PrKS2 (R-3m, No. 166), bismuth-on-praseodymium substitution, 1 out of 7; rMS-RPBEl (remark: doubtful: it includes the strain energy of another functional's geometry); substitution energy 4.38 eV
SnIn9Au5 (Cm, No. 8), zinc-on-gold substitution (site 1 of 5), 1 out of 15; MACE-MPA-0 (machine-learned potential); substitution energy 0.81 eV
Ca5Pb3 (P63/mcm), Ga substituting for Pb, 1 in 12; PBEsol; substitution energy 0.63 eV
HfSnS3Se (P-1), P substituting for Se, 1 in 4; r2SCAN+D3(BJ)-ATM; substitution energy 2.40 eV
Sn3Ge8Si (P3m1), As substituting for Ge (site 4 of 8), 1 in 24; PET-OMAD-S (machine-learned potential); substitution energy 0.00 eV
Ti2WHfC4 (R-3m, No. 166), nitrogen-on-carbon substitution (next to 3 Hf and 3 Ti), 1 out of 16; PBEsol; substitution energy -2.11 eV
Sc4YMgSe8 (R3m, No. 160), sulfur-on-selenium substitution (next to 1 Mg and 3 Sc), 1 out of 16; HSE06; substitution energy -0.27 eV
InVO4 (Cmcm), Zn substituting for V, 1 in 6; r2SCAN; substitution energy 9.94 eV
CuGe2As3 (Cm, No. 8), sulfur-on-arsenic substitution (next to 2 Cu and 2 Ge), 1 out of 15; PBEsol; substitution energy -0.27 eV
SnPb5SSe5 (P1, No. 1), antimony-on-lead substitution (site 4 of 5), 1 out of 15; AM05 (remark: doubtful: it includes the strain energy of another functional's geometry); substitution energy 1.13 eV
Hf3N (R-3c), Ti substituting for Hf, 1 in 24; PET-OMAD-S (machine-learned potential); substitution energy 0.15 eV
orthorhombic strontium digermanide, lanthanum-on-strontium substitution (9-fold site), 1 out of 8; PET-OMAD-S (machine-learned potential); substitution energy -0.39 eV
ZnHg2STe2 (I-4m2, No. 119), chlorine-on-sulfur substitution, 1 out of 5; r2SCAN (remark: doubtful); substitution energy -0.24 eV
BeZnSe2 (P-4m2), Cl substituting for Se, 1 in 16; PET-OMat-S (machine-learned potential); substitution energy 0.69 eV
lutetium pyrosilicate (P2_1/m, No. 11), nitrogen-on-oxygen substitution (site 5 of 5), 1 out of 28; MACE-MPA-0 (machine-learned potential); substitution energy 4.83 eV
SrBaGe3 (C2/c, No. 15), bismuth-on-germanium substitution (site 2 of 3), 1 out of 18; r2SCAN+SOC (remark: doubtful: it includes the strain energy of another functional's geometry); substitution energy -0.09 eV
TiSi2C3 (Imm2, No. 44), aluminum-on-silicon substitution, 1 out of 10; PET-OMat-S (machine-learned potential); substitution energy 1.18 eV
Nb3TaHf2N6 (P3m1, No. 156), lead-on-hafnium substitution (site 1 of 2), 1 out of 8; r2SCAN (remark: doubtful); substitution energy 7.37 eV
Te4O9 (R-3, No. 148), selenium-on-oxygen substitution (site 2 of 3), 1 out of 18; rev-vdW-DF2; substitution energy 3.26 eV
ScFe4P2 (P42/mnm), Cu substituting for Fe, 1 in 16; r2SCAN+rVV10 (remark: doubtful: it includes the strain energy of another functional's geometry); substitution energy 0.29 eV
Hf2ZrIr9 (P4/mmm), Ta substituting for Hf, 1 in 4; PET-OMat-S (machine-learned potential); substitution energy 0.35 eV
BaCaMg (C2/m), Zr substituting for Ca, 1 in 12; TM (remark: doubtful: it includes the strain energy of another functional's geometry); substitution energy 1.63 eV
PtRh3Y4 (P4/mmm, No. 123), palladium-on-platinum substitution, 1 out of 4; PBEsol; substitution energy 0.58 eV
BiY2O2 (I4/mmm, No. 139), germanium-on-bismuth substitution, 1 out of 5; LDA (remark: doubtful: it includes the strain energy of another functional's geometry); substitution energy 1.19 eV